First-principles data

We ran r2SCAN on NNb2O5Sr2 in P4/nbm and found that its net spin moment is 0.0 μ_B/atom.
When cubic barium zirconium oxide is calculated with r2SCAN, the net spin moment is 0.0 μ_B/atom.
When GdHf16V(CN2)9N18 in P3m1 is calculated with r2SCAN (remark: the magnetic order is undecided), the net spin moment is 0.1 μ_B/atom.
We ran r2SCAN on PrPtSn in P-62m (remark: 4f moments left out) and found that its net spin moment is 0.0 μ_B/atom.
When MoN5Ti4 in I4/mmm is calculated with r2SCAN, the net spin moment is 0.0 μ_B/atom.
When Ca2Mo3O8 in R-3m is calculated with HSE06, the net spin moment is 0.0 μ_B/atom.
When AuCu4Sc3 in P4/mmm is calculated with r2SCAN, the net spin moment is 0.0 μ_B/atom.
When Ge3La2Y3 in P6_3/mcm is calculated with r2SCAN, the net spin moment is 0.0 μ_B/atom.
We ran r2SCAN on Al2B6Fe3Ni18 in R-3m (remark: the magnetic order is undecided) and found that its net spin moment is 0.4 μ_B/atom.
When BaLa27As26 in Pm-3m is calculated with r2SCAN+rVV10, the net spin moment is 0.0 μ_B/atom.
We ran r2SCAN on CsTi24O6N21 in Cm and found that its net spin moment is 0.0 μ_B/atom.
We ran r2SCANh on Ag2HfO3 in C2/m and found that its net spin moment is 0.0 μ_B/atom.
We ran r2SCAN+D4 on VO2(OH)·H2O in Pc and found that its net spin moment is 0.0 μ_B/atom.
We ran r2SCAN+rVV10 on CaGeTeTh in P4/mmm and found that its net spin moment is 0.0 μ_B/atom.
When Ta2V2C3 in C2/m is calculated with r2SCAN, the net spin moment is 0.0 μ_B/atom.
When Ga7O48Pd2Sc23 in P1 is calculated with HSE06, the net spin moment is 0.0 μ_B/atom.
We ran PBEsol on N5Ti6 in C2/m and found that its net spin moment is 0.0 μ_B/atom.
We ran r2SCAN on Ca5Cu6P6Pb in P-31m and found that its net spin moment is 0.0 μ_B/atom.
When yttrium cyanamide in C2/m is calculated with HSE06, the net spin moment is 0.0 μ_B/atom.
We ran r2SCAN+rVV10 on Ag5InGa24Se40 in P1 and found that its net spin moment is 0.0 μ_B/atom.
When BeCu2SiTe4 in Pc is calculated with r2SCAN, the net spin moment is 0.0 μ_B/atom.
We ran r2SCAN on Ba3MoO6 in P1 and found that its net spin moment is 0.0 μ_B/atom.
We ran r2SCAN+U+rVV10 on CuAu2O4 in I41/a and found that its net spin moment is 0.1 μ_B/atom.
We ran r2SCAN+U on CaFe15InO48Si15 in P1 (remark: the magnetic order is undecided) and found that its net spin moment is 0.1 μ_B/atom.